We ran PBEsol on InGa$_4$P$_4$Sb(100) (Imm2) (7.9 Å slab) and found that its electron affinity χ is 4.05 eV.
We ran HSE06 on a neutral vacancy on the Au sublattice ($\mathrm{V_{Au}}$) (next to 8 Au and 4 Nb) in NbAu$_4$Ag (P4/mmm) (24-site supercell) and found that its D(E) averaged from about 0.4 eV below to about 0.4 eV above E$_F$ is 0.435 states/eV per atom.
We ran r²SCAN on TaNbInC (P$\bar{6}$m2) and found that its unit cell dimension a is 3.168 Å and its lattice constant c is 14.44 Å.
When Ti$_2$Au$_3$ (P4/nmm) is calculated with MACE-MPA-0 (machine-learned potential), the average volume per atom is 17.1 Å³/atom.
We ran TPSS on nickel(III) phosphate (NiPO₄) (I4₁md) and found that its maximum atom-resolved spin moment is 0.879 Bohr magnetons.
When a neutral vacancy on the Ge sublattice ($\mathrm{V_{Ge}}$) in a sheet of SrGe$_2$As$_2$ (35-site supercell) is calculated with HSEsol (remark: doubtful), the electron affinity χ is 5.00 eV.
We ran PBEsol on Br substituting for O ($\mathrm{Br_{O}}$) (3-fold site) in B$_2$O$_3$-II (site fraction 1/18) and found that its total magnetic moment per cell is 1 Bohr magnetons and its maximum atom-resolved spin moment is 0.131 Bohr magnetons.
We ran HSE06 on Sc$_4$CS$_3$(100) (I4/mmm) (5.0 Å slab) and found that its D(E) averaged from about 0.2 eV below to about 0.2 eV above E$_F$ is 0.348 states/eV per atom.
When Y$_2$Pd$_2$Al(100) (P4/mbm) (11.1 Å slab) is calculated with r²SCAN, the surface energy σ is 1.44 J/m².
When a neutral Al-on-Sc antisite in Sc2Zn3Al (P63/mmc) (36-atom cell, from the pure elements) is calculated with r²SCAN+D3(BJ), the E$_{form}$ is 1.19 eV.
We ran PBEsol on Ta$_3$Nb$_2$Te$_4$ (Cm) and found that its E$_f$ is -0.27 eV/atom.
When neutral Pt on the Au site ($\mathrm{Pt_{Au}}$) in PtAu$_2$ (I4/mmm) (27-site supercell) is calculated with optB86b-vdW, the D(E) averaged from about 0.4 eV below to about 0.4 eV above E$_F$ is 0.556 states/eV per atom.
When La$_6$Co$_2$N(110) (C2/m) (7.5 Å slab) is calculated with PBEsol, the E$_{vac}$ − E$_F$ is 2.63 eV.
Experimentally, NiPSe3 (C2/m) has an optical gap of 1.2 eV. We ran rVV10 on NiPSe$_3$ (C2/m) (remark: not the ground state) and found that its calculated band gap is 0.00 eV.
When Ba$_3$NiRu$_2$Ir$_3$As$_6$ (F222) is calculated with PBEsol+DMFT, the calculated band gap is 0.00 eV.
We ran BEEF-vdW on Hg$_2$Zn$_3$Se$_2$Te$_3$(11$\bar{2}$0) (R3m) (4.3 Å slab) and found that its electron affinity χ is 3.96 eV.